Computed values

r2SCAN meta-GGA predicts that MoZr₃N₆ (space group No. 73) has a magnetization M of 0.00 μ_B/atom. diffusion Monte Carlo on cohesion (with LDA's fixed nodes, against r²SCAN) gives antiperovskite Mg₃AsN a ΔE_coh (DMC − DFT) of -0.17 eV per atom. r2SCAN meta-GGA gives ZnTi2Te4 (space group Cm) a formation energy from the elements of -0.68 eV per atom. r2SCAN meta-GGA gives LiI (space group P63mc) a formation energy from the elements of -1.39 eV per atom. Experiment gives LiI (NaCl type, Fm-3m) a formation enthalpy of -64.6 kcal/mol, or -1.4 eV/atom (298 K). r²SCAN+rVV10 predicts that Pt₂HfMgSb₂ (space group No. 31) has a formation energy from the elements of -0.58 eV per atom. r²SCAN+rVV10 predicts that Ti₂PtTe₄ (space group No. 12) has a formation energy from the elements of -0.77 eV per atom. r²SCAN+rVV10 gives MgBaSe₂ (space group No. 62) a mass density of 4.73 g/cc, a signed distance to the hull of all other phases (positive above) of 24 meV atom⁻¹ and an energy of cohesion of 4.28 eV per atom. r2SCAN meta-GGA predicts that Mn₇Nb₂Hf₄ (space group No. 166) has a formation energy from the elements of -0.12 eV per atom. r2SCAN meta-GGA predicts that Nb₅Mg₃Ca (space group No. 129) has a formation energy from the elements of 0.01 eV per atom. r²SCAN+rVV10 predicts that BBi (boron bismuthide) (space group No. 11) has a formation energy from the elements of 0.09 eV per atom. r2SCAN meta-GGA gives Ru₂Fe (space group No. 63) a maximum on-site magnetic moment of 2.84 Bohr magnetons and an energy by which FM order is favored over the best competing order of -245 meV per magnetic atom. r²SCAN+rVV10 predicts that B1 silver chloride has a mass density of 5.72 g/cc and an energy of cohesion of 2.91 eV per atom. Experiment gives AgCl (Fm-3m) a density of 5.56 g/cm³ (cerargyrite, given as specific gravity) and a cohesive energy of 545 kJ/mol (heats of formation).